First-principles data

Within r2SCAN, α-Mg (biaxially strained by +1% in the (0001) plane) is found to have a c-axis resistivity scaling figure of merit (ρ0λ) of 9.935 10⁻¹⁶ Ω m², an E(ε) − E(0) of 1.656 meV/atom and an average in-plane normal stress (+ tensile, − compressive) of 0.896 GPa.